When KAlTe2 (space group I4/mcm) is calculated with r²SCAN+rVV10, the formation energy per atom is -1.0 eV atom⁻¹.